Computed values

CH3CN adsorbed on the Mo (110) facet was studied in detailed balance with unit sticking on optB88-vdW//rev-vdW-DF2 (remark: the same calculation in rev-vdW-DF2 missed its lab check on binding energies), where its log10 of the desorption rate constant in s⁻¹ at 200 °C equals -15.4, its log10 of the desorption rate constant in s⁻¹ at 300 °C equals -9.7 and its log10 of the desorption rate constant in s⁻¹ at 400 °C equals -5.7.